Simulation summary

- orthorhombic MgZnSnO₄ (Imma): r2SCAN bulk modulus B 155 GPa